ωB97X-D3(BJ) run on gaseous VO2(OH)⁺, doublet, cation of: hydroxodioxovanadium finished: Hirshfeld partial charge on vanadium = 1.05 e, lowest partial atomic charge (Hirshfeld) on a lone oxygen attached to the central vanadium = -0.11 e, maximum partial charge (Hirshfeld) of any monatomic O ligand on the central V = -0.01 e, OH group charge (Hirshfeld) = 0.06 e, Hirshfeld atomic spin population of vanadium = -0.17, lowest Hirshfeld spin on a single terminal O at the V centre = 0.21
DFT-r2SCAN run on amorphous phase of In-Ga-Zn-O with 1:1:2 cation stoichiometry, Ga atom (bonded to 4 O; 1.94 Å from the defect) at an O vacancy (charge +2; the missing O was bonded to 2 Ga and 1 Zn; nearest metals Ga at 1.7 Å, Zn at 1.9 Å, Ga at 1.9 Å, Zn at 3.3 Å and In at 3.3 Å) (remark: not checked against measurements; a learned potential made the glass; the structure isn't a minimum in HSE06; includes a lasting rearrangement of the glass; without the cell's charged background, about 0.2 eV higher per unit of positive charge; with the core hole its sign may differ) finished: Ga 1s BE shift (initial state only) vs. mean Ga BE of the defect-free film = 0.07 eV, defect-induced initial-state shift in the Ga 1s binding energy of the same atom = 0.35 eV
transition-state theory on optB88-vdW//r2SCAN+rVV10 run on Mo(110) (clean surface), reaction MoCl5 → MoCl4* + Cl* at a full inhibitor layer of hexafluoroacetylacetone (enol) (bound by Hhfac → C5HO2F6* + ½ H2; 2.6 per nm²), 1.54 nm² surface unit cell, gas-phase pressure of 10 Pa (remark: not checked against measurements; from a constrained structure, not a true saddle; its electronic state is in doubt; the top may be a constrained point on the way into the layer; with estimated vibrations) finished: decadic logarithm of the reverse reaction rate constant, k in s⁻¹, at 400 °C = 4.3
HSE06 + Boltzmann transport with a constant mean free path run on YBi2Cu2O4Se2 (I4/mmm, no. 139), at the r2SCAN equilibrium geometry (remark: not checked against measurements) finished: orbital contribution to the transverse MR ratio (3-axis avg., B·λ = 100 T·nm) = 1.2 %, orbital contribution to the transverse MR ratio (3-axis avg., B·λ = 1000 T·nm) = 45 %, orbital LMR at B × MFP = 100 T nm (mean of three axes) = 0.25 %, orbital LMR at B × MFP = 1000 T nm (mean of three axes) = 6.7 %
HSE06 on r2SCAN+rVV10 geometries run on non-polar orthorhombic (Pbcn) HfO2 with Ca on 3.12% of the cation sites and compensating vacancies on 1.56% of the O sites, stress-free, one quasi-random Hf31CaO63 cell (remark: not checked against measurements) finished: calculated E_g (counting any defect levels) = 5.30 eV
RPBE-D3//r2SCAN+rVV10 run on phenol adsorbed on fluorinated α-Al2O3(0001), with 15.3 bridging F per nm², molecular adsorbate, areal density 0.73 nm⁻² (remark: not checked against measurements) finished: ΔE_ads (negative means binding) = -0.41 eV
harmonic transition-state theory on r2SCAN+rVV10//rev-vdW-DF2 run on RhH(PF3)* dissociation into RhH* and PF3* on Rh(111) (remark: the same calculation in rev-vdW-DF2 missed its lab check on barriers; the slab's lower magnetic state isn't used) finished: base-10 logarithm of the per-site reverse rate constant in s⁻¹ at 300 °C and unit coverages = 12.3
HSE06 (partly with r2SCAN force constants) + T-matrix and Boltzmann transport run on diamond-cubic Ge (Fd-3m), Si on Ge's site, neutral, 1e20 defects/cm³ (remark: the same calculation in r2SCAN missed its lab check) finished: 200 K lattice thermal conductivity = 89.1 W/m·K, 400 K lattice thermal conductivity = 43.9 W/m·K, 600 K lattice thermal conductivity = 28.8 W/m·K
RPBE on r2SCAN+rVV10 geometries run on a shorted capacitor of polar (Pca21) Hf0.5Zr0.5O2 (111) between Ru(0001) electrodes, 6 cation planes thick, ordered alloy, at +1% biaxial strain, hcp Ru strained to fit the film, abrupt single-domain model, polarization counted from cubic fluorite (remark: the same calculation in r2SCAN+rVV10 missed its lab check; includes any change in the interface's bonding) finished: change in electron Schottky barrier height on polarization reversal (P away from minus toward the electrode) = -0.18 eV
DFT-HSE06 run on one F atom replacing one O atom in amorphous In-Zn oxide (In:Zn atomic ratio 2:1), in place of an O atom that was bonded to four In atoms at 2.13, 2.17, 2.18 and 2.24 Å (remark: a learned potential made the glass; not checked against measurements; one site in one model) finished: reaction energy for filling the oxygen vacancy with ½F2 (charge state +2 → +1, Fermi level at the CBM, negative if favorable) = -3.26 eV
ωB97X-D3(BJ) run on insertion reaction SiH3N(CH3)2 + SiF2 → CH3N(CH3)SiH2SiHF2 in the gas phase finished: entropy of activation at 298 K and 1 bar (singlet pathway, from separated reactants) = -172.9 J/(mol K), zero-point energy of the singlet transition state relative to the separated reactants = 3.2 kJ/mol
r2SCAN+rVV10 run on polar orthorhombic (Pca21) HfO2 with Ce on 6.25% of the cation sites, (111) film at 0% biaxial strain, one quasi-random Hf30Ce2O64 cell, uniform polarization reversal through the tetragonal structure (remark: this method missed its lab check; real films switch at far lower fields) finished: E_c,int from the path's maximum slope, forward direction = 16.7 MV/cm, theoretical intrinsic coercivity from the steepest slope of the polarization-reversal path, backward = 16.7 MV/cm